DFT results

compound, symmetry, case, method, net magnetic moment μ [Bohr magnetons per atom]
trigonal VPt₂Se₆, P-3m1, at the lattice parameters of VSn₂Se₆, PBEsol, 0.14
trigonal vanadium diiodide, P-3m1, -, PBE+U, 1.00
Na2VF6, P-3m1, -, BLYP, 0.11
hexagonal TiMoS₂Te₂, P-6m2, (0001) in-plane biaxial strain of -0.75%, r²SCAN+rVV10, 0.04